We ran r²SCAN+rVV10 on an unsupported ultrathin film of alpha-phase Al2O3 (corundum, R-3c) consisting of 8 cation layers parallel to (10-10) (indexed on a 4.8 × 4.8 × 13.0 Å cell, 2×1 cell, bare, doped with 1 Y for Al per 123 Å² cell, dopants in the second cation layer) (remark: not checked against measurements) and found that its mean Y ECoN is 6.8, its average Y bond length is 2.360 angstrom, its mean Bader charge qB of yttrium is 2.28 e and its average change in bond vectors far from the dopants is 0.03 angstrom.